According to HSE06 at r²SCAN's lattice, the Bi_Si–Si_i complex in diamond cubic elemental silicon (Fd-3m, #227) (defect charge -1, Cs point symmetry) (remark: further local modes may be missing) has a d(Si–Si) (shortest at the defect, 64-site supercell, one k-point) of 2.255 Å.
According to HSE06-D3//r²SCAN+rVV10, Sn(NMe2)4 adsorbed on 4H-SiC(0001), with one OH on each top Si atom (1.02 intact molecules per nm²) (remark: not checked against measurements; an idealized termination) has an electronic adsorption energy ΔE_ads, exothermic negative of -0.87 eV.
According to r²SCAN on r²SCAN+rVV10 geometries, an O atom (in CHO2; bonded to C, and to Hf of the surface; one of 2 alike) of reacted HCOOH (split into CHO2 (on Hf) and H (on O)) on non-crystalline HfO2 carrying 6.7 OH per nm² of surface (surface coverage 0.84 nm⁻²) (remark: one small patch, and a learned potential made the glass; other products may be lower) has a ground-state QTAIM charge of O of -1.25 e, a Bader atomic charge q(O) in the core-hole final state, hole charge counted of -0.73 e and a ΔN_Bader of the adsorbate (core-hole state minus ground state, overestimates charge transfer) of 0.20.
According to ωB97M-V//ωB97X-D3(BJ), the gas-phase abstraction Ir(EtCp)(cod) + OH → Ir(cyclo[C(CHCH3)CHCHCHCH])(cod) + H2O (cod: 1,5-cyclooctadiene) (remark: this method missed its lab check on transition metals' reaction enthalpies) has a molar reaction enthalpy ΔrH at T = 298 K of -112.9 kJ mol⁻¹, a Gibbs free energy of the products relative to the reactants at 100 °C and 1 bar of -119.3 kJ mol⁻¹, a Gibbs free energy of the products relative to the reactants at 200 °C and 1 bar of -120.9 kJ mol⁻¹, a Gibbs free energy of the products relative to the reactants at 300 °C and 1 bar of -122.6 kJ mol⁻¹ and a Gibbs free energy of the products relative to the reactants at 400 °C and 1 bar of -124.3 kJ mol⁻¹.
At the rev-vdW-DF2 level, isolated Cu atom on substrate-free 1H-TaS2 single layer with a through-thickness S divacancy, one S atom missing from each face at the same lateral site (transition-state structure for through-plane migration across the sheet) shows a distance of the atom from the monolayer mid-plane of 0.00 Å, an atoms-in-molecules (AIM) charge on Cu of -0.50 e, a Cu magnetic moment (Hirshfeld) of 0.00 μB, a total spin moment of the cell of 0 μB, a shortest Cu–Ta interatomic distance of 2.42 Å and a structural deformation energy of the sheet of 0.82 eV.
At the HSE06 level, the Y_Ge defect in alpha-germanium (total spin moment of 0 μB in the +1 charge state and 1 μB in the 0 charge state) (remark: it has rearranged away from the named sites; one charge is never the lowest (negative U); such values missed their lab check) shows a luminescence band width at 0 K for capture of an electron by the defect with charge +1 of 0.06 eV.
According to r²SCAN+rVV10, an isolated ZnO(100) slab of 5 cation planes built from the B1 (Fm-3m) phase (clean surface) (remark: not checked against measurements) has a surface excess stress parallel to the cell edge of length 3.01 Å (positive values indicate tension) of 4.18 N/m, a surface stress τ transverse to the 3.01 Å unit-cell edge (τ > 0 tensile) of 4.17 N/m and an absolute off-diagonal component of the surface stress tensor, with one axis along the 3.01 Å cell edge of 0.00 N/m.
According to HSE06, the Cu_C defect in C (carbon) (Fd-3m, #227) (charge -2, spin 1/2, about Cs symmetry, nucleus: C with 3 C at 1.48 to 1.50 Å and 1 Cu at 1.78 Å, 1.78 Å from the atom with the most spin, mean of 2 alike) has an A_iso(¹³C) of 6.64 MHz, a dipolar ¹³C hyperfine coupling constant T (A∥ = a_iso + 2T) of 7.35 MHz, a Voronoi spin population of the atom of 0.053 electrons, a s-orbital spin population in the atom's PAW sphere of 0.002 electrons and an integrated p spin density inside the atomic PAW sphere of 0.033 electrons.